DFT results

IGZO (ZnInGaO4) (R3m, no. 160), vacancy on the O sublattice, ordered model, (1 Ga + 3 Zn)-coordinated O site, neutral, 1e20 defects/cm³ by PBEsol (partly with r2SCAN force constants) + T-matrix and Boltzmann transport (remark: the same calculation in r2SCAN missed its lab check; the real, disordered material conducts heat much less well; a lower structure may have been missed; this charge state may not be the stable one) -> mean phonon-defect scattering rate (0.5 THz) 0.042 ns⁻¹, mean phonon-defect scattering rate (1 THz) 0.91 ns⁻¹, mean phonon-defect scattering rate (1.5 THz) 8.3 ns⁻¹, mean phonon-defect scattering rate (2 THz) 72 ns⁻¹